Simulation summary

crystal & symmetry & system & theory & result \\
\hline
ordered HfSi0.5Ge0.5O4 & #119 & - & SevenNet-0 (machine-learned potential) & softest optical mode frequency at q = 0 (negative if unstable) 109.7 cm^-1 \\
CaTiF6 (calcium hexafluorotitanate) & #225 & -1% [110] uniaxial strain & PBEsol & softest optical mode frequency at q = 0 (negative if unstable) 11.13 cm^-1; orientationally averaged electronic relative permittivity εr,∞ 2.155; static refractive index n(0) averaged over directions 1.468 \\
ordered In0.25Ga0.75P0.5As0.5 & #156 & at a pressure of 4 GPa & HSE06 & softest optical mode frequency at q = 0 (negative if unstable) 46.68 cm^-1 \\
GeSbSe3 & #160 & at the lattice parameters of GeSbTe3 & rVV10 & softest optical mode frequency at q = 0 (negative if unstable) -26.87 cm^-1 \\
ScAl2Si & #119 & - & MACE-MPA-0 (machine-learned potential) & softest optical mode frequency at q = 0 (negative if unstable) 48.81 cm^-1 \\
Pb6ZnTe7 & #139 & - & PBEsol & softest optical mode frequency at q = 0 (negative if unstable) -103.3 cm^-1 \\
InGa3PSb3 & P3m1 & +2% uniaxial strain along [0001] & PET-OMat-S (machine-learned potential) & softest optical mode frequency at q = 0 (negative if unstable) 30.48 cm^-1 \\
ordered In0.75Al0.25P & #121 & -2.4% (100) biaxial strain & r2SCAN & softest optical mode frequency at q = 0 (negative if unstable) 75.42 cm^-1; orientationally averaged electronic relative permittivity εr,∞ 8.855; static refractive index n(0) averaged over directions 2.976 \\
Li2TlAlSe4 & I-4 & -3% biaxial strain in the (001) plane & r2SCAN & softest optical mode frequency at q = 0 (negative if unstable) 57.06 cm^-1; orientationally averaged electronic relative permittivity εr,∞ 6.018; static refractive index n(0) averaged over directions 2.453 \\
SrCaCdGa & #216 & - & LDA & softest optical mode frequency at q = 0 (negative if unstable) 70.04 cm^-1 \\
Ti2Ag2C & #166 & - & PBEsol & softest optical mode frequency at q = 0 (negative if unstable) 69.03 cm^-1; phonon-limited basal-plane resistivity at room temperature 34.69 micro-ohm cm; 300 K lattice-scattering resistivity along c 30.49 micro-ohm cm; electron-phonon mass enhancement parameter λ 0.177; 300 K electron mean free path 7.630 nm \\
ordered Sn0.5Ge0.5 & #156 & - & PET-OMat-S (machine-learned potential) & softest optical mode frequency at q = 0 (negative if unstable) 32.94 cm^-1 \\